Relaxed structures from a DFT study of interstitial Ni at the As core of the Lomer edge dislocation in GaAs (F-43m)

They can include metastable forms and reference structures, such as a clean host or a free molecule. Learned potentials proposed many of the starting structures, and made any amorphous part.

The defect in the dipole's cell (As280Ga280Ni), relaxed in r2SCAN:
561
Lattice="19.9079 -20.1493 -2.0116 19.9108 20.1493 1.9971 0 0 16.0337" pbc="T T T"
Ga 19.96 -18.001 -0.009
As 22.052 -16.565 -0.01
As 18.078 -16.515 -0.009
Ga 20.442 -12.251 -0.009
Ga 24.433 -12.286 -0.011
Ga 16.546 -12.145 -0.008
Ga 12.63 -11.986 -0.006
As 26.511 -10.887 -0.012
As 18.533 -10.758 -0.008
As 22.455 -10.814 -0.011
As 10.615 -10.68 -0.005
As 14.637 -10.685 -0.007
Ga 8.634 -6.679 -0.004
Ga 12.598 -6.679 -0.006
Ga 16.496 -6.569 -0.007
Ga 20.366 -6.479 -0.01
Ga 24.375 -6.471 -0.011
Ga 28.461 -6.388 -0.016
Ga 32.581 -6.379 -0.011
As 10.616 -5.366 -0.005
As 6.729 -5.228 -0.005
As 14.503 -5.228 -0.006
As 18.353 -5.041 -0.009
As 22.315 -5.031 -0.01
As 26.353 -4.979 -0.011
As 34.699 -4.978 -0.012
As 30.513 -4.87 -0.015
Ga 9.401 -1.242 -0.005
Ga 11.834 -1.242 -0.005
Ga 5.561 -0.826 -0.003
Ga 15.675 -0.825 -0.008
Ga 1.556 -0.745 -0.003
Ga 19.685 -0.746 -0.009
Ga 23.714 -0.699 -0.01
Ga 37.353 -0.692 -0.027
Ga 27.799 -0.62 -0.012
Ga 33.311 -0.635 -0.044
As 19.576 -19.402 1.997
Ga 18.297 -15.096 1.994
Ga 22.262 -15.142 1.995
As 20.333 -13.674 1.995
As 24.35 -13.739 1.994
As 16.479 -13.522 1.997
Ga 18.53 -9.364 1.997
Ga 22.454 -9.369 1.994
Ga 26.498 -9.398 1.993
Ga 10.616 -9.337 1.998
Ga 14.626 -9.338 1.997
As 8.607 -8.021 2
As 12.624 -8.021 1.998
As 16.577 -7.938 1.997
As 20.469 -7.903 1.995
As 24.463 -7.932 1.993
As 28.508 -7.881 1.992
Ga 10.617 -4.033 1.999
Ga 6.848 -3.868 2
Ga 14.387 -3.868 1.998
Ga 18.157 -3.629 1.996
Ga 22.125 -3.599 1.994
Ga 26.215 -3.521 1.993
Ga 34.887 -3.52 1.991
Ga 30.492 -3.385 1.991
As 8.793 -2.515 1.999
As 12.441 -2.517 1.999
As 5.125 -2.217 2.001
As 16.109 -2.217 1.996
As 20.044 -2.151 1.995
As 24.051 -2.119 1.994
As 32.803 -2.123 1.991
As 37.016 -2.099 1.989
As 28.211 -2.021 1.993
Ni 32.328 0.174 1.99
Ga 8.187 1.908 2.001
Ga 13.048 1.907 1.997
Ga 4.061 2.096 2.002
Ga 17.174 2.096 1.996
Ga 21.183 2.145 1.995
Ga 25.116 2.208 1.994
Ga 35.929 2.199 1.989
Ga 28.759 2.693 1.992
Ga 32.267 2.668 1.989
As 10.617 3.106 1.999
As 6.245 3.466 2.001
As 14.989 3.466 1.997
As 19.091 3.583 1.996
As 23.057 3.638 1.995
As 26.746 3.948 1.993
As 34.287 3.926 1.99
As 30.524 4.251 1.992
Ga 8.601 7.717 1.999
Ga 12.633 7.717 1.998
Ga 16.709 7.864 1.997
Ga 20.701 7.898 1.995
Ga 24.593 8.008 1.994
Ga 28.511 8.165 1.992
As 10.617 9.242 1.999
As 14.63 9.264 1.998
As 18.688 9.334 1.997
As 22.607 9.395 1.994
As 26.503 9.466 1.993
Ga 24.647 13.581 1.993
Ga 16.768 13.675 1.996
Ga 20.776 13.671 1.996
As 18.826 15.12 1.996
As 22.79 15.108 1.995
Ga 19.961 -18.002 4.003
As 22.053 -16.566 4
As 18.09 -16.504 4.004
Ga 20.442 -12.251 3.999
Ga 24.433 -12.286 3.998
Ga 16.545 -12.146 4.001
Ga 12.63 -11.986 4
As 26.511 -10.887 3.998
As 18.532 -10.758 4.001
As 22.454 -10.814 3.998
As 10.616 -10.679 4.003
As 14.636 -10.685 4.001
Ga 8.634 -6.68 4.004
Ga 12.598 -6.679 4.002
Ga 16.496 -6.569 4.001
Ga 20.365 -6.479 3.999
Ga 24.375 -6.471 3.997
Ga 28.461 -6.388 4
Ga 32.581 -6.38 3.994
As 10.616 -5.365 4.003
As 6.729 -5.228 4.004
As 14.503 -5.228 4.002
As 18.353 -5.042 4
As 22.315 -5.031 3.999
As 26.353 -4.979 3.996
As 34.699 -4.978 3.994
As 30.513 -4.87 3.997
Ga 9.401 -1.242 4.003
Ga 11.834 -1.242 4.003
Ga 5.561 -0.826 4.006
Ga 15.675 -0.825 4.001
Ga 1.556 -0.745 4.007
Ga 19.684 -0.746 4
Ga 23.714 -0.699 3.998
Ga 37.353 -0.691 4.005
Ga 27.799 -0.62 3.998
Ga 33.31 -0.635 4.026
As 7.755 0.527 4.005
As 13.48 0.527 4.001
As 3.688 0.693 4.007
As 17.549 0.693 4
As 21.576 0.744 3.999
As 25.605 0.818 3.998
As 35.47 0.827 4.015
As 31.685 1.308 4.015
As 29.217 1.365 4.002
Ga 10.617 4.631 4.003
Ga 6.406 4.908 4.005
Ga 14.829 4.908 4.002
Ga 18.88 5.006 4
Ga 22.845 5.053 4
Ga 26.67 5.312 4.001
Ga 34.376 5.302 3.989
Ga 30.525 5.562 3.989
As 8.583 6.213 4.004
As 12.651 6.212 4.003
As 16.792 6.411 4.001
As 20.809 6.475 4
As 24.656 6.634 4
As 28.518 6.829 3.996
As 32.533 6.826 3.994
Ga 10.616 10.745 4.003
Ga 14.643 10.754 4.002
Ga 18.689 10.779 4.001
Ga 22.612 10.788 3.999
Ga 26.516 10.811 3.998
As 16.68 12.217 4.002
As 20.671 12.248 4
As 24.565 12.213 3.998
As 12.63 12.271 4.003
Ga 22.988 16.52 3.999
Ga 19.022 16.551 4.001
As 21.102 18.001 3.999
As 19.56 -19.406 6.004
Ga 18.299 -15.092 6.008
Ga 22.262 -15.143 6.004
As 20.334 -13.671 6.005
As 24.349 -13.739 6.003
As 16.474 -13.526 6.004
Ga 18.529 -9.365 6.005
Ga 22.454 -9.368 6.002
Ga 26.498 -9.398 6.003
Ga 10.616 -9.337 6.007
Ga 14.625 -9.339 6.005
As 8.608 -8.021 6.008
As 12.624 -8.021 6.006
As 16.576 -7.939 6.005
As 20.469 -7.904 6.004
As 24.463 -7.931 6.002
As 28.508 -7.882 6.004
Ga 10.617 -4.033 6.007
Ga 6.848 -3.868 6.008
Ga 14.387 -3.867 6.007
Ga 18.158 -3.629 6.004
Ga 22.127 -3.599 6.003
Ga 26.216 -3.523 6
Ga 34.84 -3.523 5.998
Ga 30.513 -3.365 5.991
As 8.793 -2.515 6.007
As 12.441 -2.516 6.008
As 5.125 -2.217 6.01
As 16.11 -2.217 6.005
As 20.046 -2.151 6.004
As 24.054 -2.119 6.001
As 37.002 -2.12 5.999
As 28.216 -2.024 5.999
As 32.837 -2.027 5.999
Ga 8.187 1.908 6.009
Ga 13.049 1.907 6.006
Ga 4.061 2.096 6.012
Ga 17.176 2.096 6.004
Ga 21.185 2.144 6.004
Ga 25.121 2.206 6.003
Ga 35.951 2.212 6.01
Ga 28.772 2.687 6.017
Ga 32.266 2.676 6
As 10.617 3.105 6.008
As 6.245 3.466 6.009
As 14.99 3.465 6.006
As 19.093 3.582 6.005
As 23.061 3.636 6.004
As 26.754 3.941 6.007
As 34.29 3.922 5.991
As 30.524 4.264 5.995
Ga 8.601 7.717 6.008
Ga 12.633 7.717 6.007
Ga 16.709 7.864 6.006
Ga 20.701 7.898 6.004
Ga 24.593 8.009 6.004
Ga 28.512 8.164 6
As 10.617 9.242 6.008
As 14.63 9.264 6.007
As 18.688 9.334 6.006
As 22.607 9.396 6.004
As 26.504 9.465 6.002
Ga 24.647 13.581 6.002
Ga 16.768 13.675 6.007
Ga 20.776 13.672 6.004
As 18.826 15.12 6.005
As 22.79 15.108 6.004
Ga 19.954 -18.005 8.008
As 22.048 -16.568 8.007
As 18.078 -16.512 8.008
Ga 24.433 -12.286 8.007
Ga 20.443 -12.248 8.008
Ga 16.542 -12.149 8.009
Ga 12.63 -11.987 8.011
As 26.511 -10.887 8.007
As 18.529 -10.76 8.009
As 22.456 -10.813 8.007
As 10.616 -10.68 8.011
As 14.636 -10.685 8.01
Ga 8.635 -6.68 8.012
Ga 12.598 -6.679 8.01
Ga 16.497 -6.569 8.01
Ga 20.367 -6.479 8.007
Ga 24.377 -6.471 8.006
Ga 28.468 -6.378 8.004
Ga 32.584 -6.378 8.003
As 10.616 -5.366 8.011
As 6.73 -5.228 8.012
As 14.504 -5.228 8.011
As 18.354 -5.042 8.008
As 22.317 -5.03 8.007
As 26.355 -4.977 8.005
As 34.698 -4.977 8.003
As 30.527 -4.852 8.002
Ga 9.4 -1.242 8.011
Ga 11.834 -1.242 8.012
Ga 5.557 -0.826 8.014
Ga 15.677 -0.825 8.009
Ga 1.546 -0.745 8.015
Ga 19.689 -0.746 8.008
Ga 23.725 -0.701 8.006
Ga 37.33 -0.7 8.003
Ga 27.814 -0.624 8.005
Ga 33.24 -0.622 8.003
As 7.753 0.527 8.013
As 13.481 0.527 8.01
As 3.682 0.692 8.015
As 17.553 0.692 8.008
As 21.583 0.743 8.007
As 25.619 0.816 8.006
As 35.438 0.818 8.004
As 29.28 1.338 8.007
As 31.767 1.336 8.002
Ga 10.618 4.631 8.012
Ga 6.405 4.908 8.014
Ga 14.83 4.908 8.01
Ga 18.881 5.006 8.009
Ga 22.847 5.052 8.008
Ga 26.671 5.309 8.011
Ga 34.369 5.297 8
Ga 30.526 5.567 8.001
As 8.583 6.212 8.013
As 12.651 6.212 8.011
As 16.793 6.41 8.01
As 20.81 6.475 8.009
As 24.658 6.632 8.009
As 28.517 6.83 8.004
As 32.534 6.829 8.001
Ga 10.617 10.746 8.012
Ga 14.643 10.754 8.011
Ga 18.689 10.779 8.01
Ga 22.611 10.789 8.007
Ga 26.517 10.811 8.006
As 16.68 12.217 8.012
As 20.671 12.249 8.008
As 24.566 12.212 8.006
As 12.632 12.274 8.011
Ga 19.02 16.55 8.01
Ga 22.987 16.521 8.008
As 21.1 17.999 8.008
As 19.56 -19.406 10.012
Ga 18.299 -15.092 10.009
Ga 22.262 -15.143 10.01
As 20.334 -13.672 10.01
As 24.349 -13.74 10.01
As 16.474 -13.526 10.015
Ga 18.529 -9.365 10.012
Ga 22.455 -9.368 10.011
Ga 26.501 -9.395 10.01
Ga 10.617 -9.337 10.016
Ga 14.625 -9.339 10.014
As 8.608 -8.021 10.017
As 12.624 -8.021 10.015
As 16.577 -7.939 10.014
As 20.47 -7.903 10.012
As 24.464 -7.931 10.01
As 28.512 -7.875 10.009
Ga 10.617 -4.033 10.016
Ga 6.847 -3.867 10.017
Ga 14.387 -3.867 10.015
Ga 18.159 -3.629 10.012
Ga 22.129 -3.599 10.011
Ga 26.219 -3.522 10.009
Ga 34.834 -3.522 10.008
Ga 30.526 -3.36 10.008
As 8.793 -2.515 10.015
As 12.441 -2.516 10.016
As 5.124 -2.217 10.018
As 16.11 -2.217 10.013
As 20.047 -2.151 10.012
As 24.056 -2.12 10.011
As 36.996 -2.12 10.006
As 28.221 -2.025 10.01
As 32.832 -2.025 10.007
Ga 8.186 1.907 10.017
Ga 13.05 1.907 10.014
Ga 4.058 2.096 10.019
Ga 17.178 2.095 10.012
Ga 21.189 2.143 10.012
Ga 25.127 2.203 10.011
Ga 35.929 2.206 10.006
Ga 28.792 2.677 10.009
Ga 32.259 2.674 10.007
As 10.617 3.105 10.016
As 6.243 3.465 10.017
As 14.992 3.465 10.014
As 19.095 3.582 10.013
As 23.066 3.635 10.012
As 26.768 3.929 10.01
As 34.281 3.926 10.007
As 30.527 4.272 10.008
Ga 8.602 7.717 10.017
Ga 12.634 7.717 10.016
Ga 16.709 7.864 10.014
Ga 20.701 7.898 10.012
Ga 24.592 8.01 10.01
Ga 28.513 8.163 10.009
As 10.618 9.242 10.016
As 14.63 9.265 10.015
As 18.688 9.334 10.014
As 22.606 9.397 10.011
As 26.505 9.465 10.01
Ga 24.647 13.581 10.011
Ga 16.768 13.678 10.015
Ga 20.777 13.671 10.013
As 18.827 15.12 10.014
As 22.79 15.108 10.012
Ga 19.961 -18.003 12.014
As 22.052 -16.566 12.015
As 18.089 -16.505 12.012
Ga 20.442 -12.251 12.016
Ga 24.433 -12.286 12.014
Ga 16.545 -12.146 12.017
Ga 12.63 -11.986 12.021
As 26.511 -10.887 12.012
As 18.532 -10.758 12.017
As 22.454 -10.814 12.015
As 10.616 -10.679 12.02
As 14.637 -10.685 12.019
Ga 8.635 -6.68 12.021
Ga 12.598 -6.679 12.019
Ga 16.497 -6.569 12.018
Ga 20.366 -6.479 12.015
Ga 24.377 -6.471 12.014
Ga 28.468 -6.378 12.014
Ga 32.584 -6.377 12.013
As 10.616 -5.366 12.02
As 6.729 -5.228 12.021
As 14.504 -5.228 12.019
As 18.354 -5.042 12.016
As 22.317 -5.03 12.015
As 26.355 -4.977 12.014
As 34.698 -4.977 12.012
As 30.527 -4.852 12.015
Ga 9.4 -1.242 12.02
Ga 11.834 -1.242 12.02
Ga 5.557 -0.826 12.022
Ga 15.677 -0.825 12.017
Ga 1.546 -0.745 12.023
Ga 19.689 -0.746 12.016
Ga 23.725 -0.701 12.016
Ga 37.33 -0.7 12.009
Ga 27.814 -0.624 12.014
Ga 33.24 -0.622 12.012
As 7.753 0.527 12.022
As 13.481 0.527 12.018
As 3.682 0.692 12.023
As 17.553 0.692 12.017
As 21.583 0.743 12.016
As 25.619 0.815 12.016
As 35.437 0.818 12.008
As 29.28 1.338 12.011
As 31.767 1.336 12.013
Ga 10.618 4.631 12.02
Ga 6.406 4.908 12.021
Ga 14.83 4.908 12.018
Ga 18.881 5.006 12.017
Ga 22.847 5.051 12.015
Ga 26.671 5.309 12.008
Ga 34.369 5.297 12.014
Ga 30.526 5.567 12.016
As 8.584 6.212 12.02
As 12.651 6.212 12.019
As 16.793 6.41 12.018
As 20.81 6.474 12.016
As 24.658 6.632 12.012
As 28.517 6.83 12.015
As 32.534 6.829 12.014
Ga 10.618 10.748 12.02
Ga 14.643 10.755 12.019
Ga 18.689 10.78 12.018
Ga 22.611 10.789 12.015
Ga 26.517 10.811 12.014
As 16.68 12.218 12.019
As 20.671 12.248 12.017
As 24.566 12.212 12.014
As 12.631 12.275 12.02
Ga 22.986 16.521 12.016
Ga 19.017 16.551 12.018
As 21.098 17.999 12.016
As 19.575 -19.402 14.019
Ga 18.297 -15.096 14.022
Ga 22.262 -15.142 14.019
As 20.333 -13.674 14.02
As 24.35 -13.739 14.018
As 16.479 -13.522 14.022
Ga 18.53 -9.364 14.021
Ga 22.454 -9.369 14.019
Ga 26.498 -9.398 14.016
Ga 10.616 -9.337 14.024
Ga 14.626 -9.338 14.023
As 8.607 -8.021 14.025
As 12.624 -8.021 14.023
As 16.577 -7.938 14.022
As 20.47 -7.903 14.02
As 24.463 -7.932 14.018
As 28.508 -7.882 14.014
Ga 10.617 -4.033 14.024
Ga 6.848 -3.868 14.025
Ga 14.387 -3.867 14.023
Ga 18.159 -3.629 14.021
Ga 22.127 -3.599 14.019
Ga 26.216 -3.523 14.019
Ga 34.839 -3.523 14.018
Ga 30.514 -3.364 14.025
As 8.793 -2.515 14.024
As 12.441 -2.516 14.024
As 5.125 -2.217 14.027
As 16.11 -2.217 14.022
As 20.046 -2.151 14.021
As 24.054 -2.119 14.021
As 37.002 -2.12 14.013
As 28.216 -2.024 14.02
As 32.837 -2.026 14.016
Ga 8.187 1.907 14.025
Ga 13.049 1.907 14.022
Ga 4.061 2.096 14.027
Ga 17.176 2.096 14.02
Ga 21.185 2.144 14.019
Ga 25.121 2.206 14.02
Ga 35.95 2.212 14.002
Ga 28.772 2.687 14.002
Ga 32.266 2.678 14.013
As 10.617 3.105 14.024
As 6.245 3.466 14.025
As 14.99 3.465 14.022
As 19.093 3.582 14.021
As 23.061 3.636 14.02
As 26.754 3.941 14.012
As 34.291 3.923 14.023
As 30.524 4.264 14.022
Ga 8.601 7.717 14.024
Ga 12.634 7.717 14.023
Ga 16.709 7.864 14.022
Ga 20.701 7.898 14.02
Ga 24.593 8.008 14.017
Ga 28.512 8.164 14.019
As 10.618 9.242 14.024
As 14.63 9.264 14.023
As 18.688 9.334 14.021
As 22.607 9.395 14.019
As 26.505 9.465 14.019
Ga 24.647 13.581 14.018
Ga 16.768 13.678 14.023
Ga 20.777 13.671 14.021
As 18.827 15.119 14.021
As 22.79 15.108 14.02
As 7.755 0.527 16.03
As 13.48 0.527 16.027
As 3.688 0.693 16.031
As 17.55 0.693 16.025
As 21.576 0.744 16.024
As 25.605 0.818 16.025
As 35.469 0.827 15.998
As 31.686 1.308 15.999
As 29.217 1.365 16.016
Ga 10.617 4.631 16.028
Ga 6.406 4.908 16.03
Ga 14.829 4.908 16.026
Ga 18.88 5.006 16.025
Ga 22.845 5.053 16.024
Ga 26.67 5.312 16.018
Ga 34.376 5.302 16.025
Ga 30.525 5.562 16.029
As 8.584 6.213 16.029
As 12.651 6.212 16.027
As 16.792 6.411 16.026
As 20.809 6.475 16.025
As 24.657 6.634 16.021
As 28.518 6.829 16.023
As 32.533 6.826 16.021
Ga 10.617 10.746 16.028
Ga 14.643 10.754 16.027
Ga 18.689 10.779 16.026
Ga 22.611 10.788 16.024
Ga 26.516 10.811 16.023
As 16.68 12.216 16.025
As 20.671 12.248 16.025
As 24.565 12.212 16.023
As 12.632 12.274 16.028
Ga 19.02 16.55 16.025
Ga 22.987 16.521 16.024
As 21.1 17.999 16.025
